Task: estimate the vdW-DF3-opt2 result for CsAgTe [P-6m2].
Answer: bulk modulus 26 GPa